Simulation summary

At the PBEsol level, Zn13Al2 in R-3m shows an electronic DOS in a window of about ±0.4 eV centered on the Fermi energy of 0.299 states/eV per atom. According to r2SCAN+rVV10, a TaB2(1 0 0) slab in I41/amd (thickness t = 7.9 Å) has a computed bandgap of 0.00 eV. In the lab, bulk TaB2 (phase not stated) shows a band gap of 0 eV (metallic, no gap). According to PBEsol, the neutral H interstitial in ScInGaN3 in C2/m (24-atom cell, chemical potentials of the pure elements) has a defect formation energy of 1.58 eV. According to r2SCAN+D3(BJ), a neutral In-on-Zn antisite in La2ZnIn in P4/mmm (32-atom cell) has an electronic DOS in a window of about ±0.4 eV centered on the Fermi energy of 0.792 states/eV per atom. According to r2SCAN, a Ti4WRu3(1 1 0) slab in P4/mmm (thickness t = 6.5 Å) has a vacuum work function of 4.63 eV. According to HSE06, a neutral Ca vacancy in CaMgSc2Zn4 in R-3m (32-atom cell, from the pure elements) (remark: doubtful: it includes the strain energy of another functional's geometry) has a defect formation energy of 0.99 eV. According to r2SCAN+SOC, neutral antisite Y on the Sn sublattice in YAl4Sn in F-43m (48-atom cell, chemical potentials of the pure elements) has a defect formation energy of -2.61 eV. At the HSE06 level, a substitutional Zn impurity at the Mn site in Cs2MnF5 in P4/mmm (site fraction 1/4) (remark: not the ground state; doubtful: two programs disagree under PBEsol) shows a substitution energy E_sub of 2.61 eV. At the PBEsol level, a Pd4P(0 0 1) slab in I41/a (thickness t = 5.6 Å) shows a vacuum work function of 4.77 eV. At the r2SCAN level, Hf3TiIr12 in P4/mmm shows a lattice parameter along the a axis of 3.922 Å and a lattice parameter c of 15.67 Å. At the PBEsol level, an AgPSe(1 0 0) slab in Pnma (thickness t = 12.3 Å) shows a vacuum work function of 4.55 eV. According to HISS, a Ca2Cu3O5(1 0 0) slab in Cmmm (thickness t = 3.8 Å) has a vacuum work function of 4.90 eV.